According to ωB97M-V/SMD//B3LYP-D4, the intermediate (INT) along the aqueous-phase pathway for Ga–As bond breaking by the OH⁻ anion in the Ga(OH)2(H2O)-AsH2 cluster model of GaAs (1 further explicit water, etchant at 1 mol/L, hydrolysis; at this point: with the bond broken and no new group other than water on the metal) has an intrinsic atomic orbital (IAO) charge on the Ga center of 1.38 e and an IAO charge q(As) of the leaving atom of -0.64 e.
According to ωB97M-V/SMD//B3LYP-D4, TS2 for Ga–P bond cleavage in Ga(OH)2(H2O)-PH2 (GaP cluster model) by aqueous OH⁻ (3 further explicit waters, etchant at 1 mol/L, hydrolysis; at this point: H transfer) has an intrinsic atomic orbital (IAO) charge on the Ga center of 1.36 e and an IAO charge q(P) of the leaving atom of -0.54 e.